First-principles data

cubic Al3Ge (#221) by r²SCAN → Im ε_inter at ħω = 0.5 eV 43, Im ε_inter at ħω = 0.75 eV 73, Im ε_inter at ħω = 1 eV 49, Im ε_inter at ħω = 1.25 eV 56, Im ε_inter at ħω = 1.5 eV 66, Im ε_inter at ħω = 2 eV 19
tetragonal Ni2UGe2 (#139) by r²SCAN → Im ε_inter at ħω = 0.5 eV 25, Im ε_inter at ħω = 0.75 eV 48, Im ε_inter at ħω = 1 eV 52, Im ε_inter at ħω = 1.25 eV 31, Im ε_inter at ħω = 1.5 eV 17, Im ε_inter at ħω = 2 eV 14